Calculated properties

## Bi(0001)/monolayer MoS2 junction
r2SCAN+rVV10 results
unrelaxed interfacial cleavage energy: 0.300 J/m^2
equilibrium interlayer distance d_eq: 3.19 angstrom
WF of the contact: 4.25 eV
ΔE_vac on adding the sheet: 0.197 eV

## IrO2(110)/monolayer MoSe2 junction
r2SCAN+rVV10 results
unrelaxed interfacial cleavage energy: 0.513 J/m^2
equilibrium interlayer distance d_eq: 2.25 angstrom
WF of the contact: 6.14 eV
ΔE_vac on adding the sheet: -0.852 eV

## VN(100)/monolayer ZrSe2 junction
r2SCAN+rVV10 results
unrelaxed interfacial cleavage energy: 0.703 J/m^2
equilibrium interlayer distance d_eq: 2.90 angstrom
WF of the contact: 3.80 eV
ΔE_vac on adding the sheet: 1.30 eV